Calculated properties

| formula | system | functional | remark | In 3d core-level binding energy shift relative to the In average in the defect-free film [eV] |
|---|---|---|---|---|
| amorphous InGaZnO4 (a-InGaZnO4) | In atom (with a share of the trapped electrons; neighbours O at 2.10, 2.10, 2.20, 2.29 and 2.42 Å; nearest metal Ga at 3.16 Å; 2.12 Å from the defect) at an O vacancy (charge 0; the missing O was bonded to 1 In, 1 Ga and 1 Zn; nearest metals Ga at 1.8 Å, In at 2.1 Å, Zn at 2.4 Å, Ga at 2.8 Å and Ga at 3.2 Å) | HSE06 ΔSCF on r2SCAN geometries | not checked against measurements; a learned potential made the glass; it may ionize in a larger cell | -0.65 |